Compound, Space group, Functional, Remark, Result
ordered Ta₀.₅Nb₀.₅OI₃, Cm, r2SCAN+D3(BJ)-ATM, doubtful, hole effective mass mh* harmonically averaged over directions 0.851 m0
CsKPdGe₂, P6̄m2, TM, doubtful, hole effective mass mh* harmonically averaged over directions 0.466 m0
K₂HOCl, P2₁/m, SCAN+rVV10, doubtful, hole effective mass mh* harmonically averaged over directions 3.605 m0
Ba₂Al₂O₅, I4̄2m, PBEsol+D3, -, hole effective mass mh* harmonically averaged over directions 2.071 m0
Na4Li2PSb, Amm2, MS1, -, hole effective mass mh* harmonically averaged over directions 0.693 m0
KBaGaO₃, C2/m, GGA-PBEsol, doubtful, hole effective mass mh* harmonically averaged over directions 1.477 m0
K2ZnGeCl6, R3, r2SCAN meta-GGA, -, hole effective mass mh* harmonically averaged over directions 4.408 m0
half-Heusler TiCoAs, -, WC, doubtful, hole effective mass mh* harmonically averaged over directions 1.352 m0
Pb₄O₂F₂IBr, Cmm2, r2SCAN meta-GGA, -, "hole effective mass mh* harmonically averaged over directions 1.371 m0; highest phonon frequency at q = 0 for the cell used in the calculation 432.4 cm-1; E_mix (ref. Pb₂OFI and Pb₂OFBr, both Cmme) 4.258 meV per atom"
Rb₂PbCd₂Se₄, C2/m, r2SCAN meta-GGA, doubtful, hole effective mass mh* harmonically averaged over directions 1.041 m0
Ti₄Pt₄PbSi₃, I4̄2m, OFR2, -, hole effective mass mh* harmonically averaged over directions 0.698 m0
Cd2ZrO4, Imma, DFT-LDA, -, hole effective mass mh* harmonically averaged over directions 1.437 m0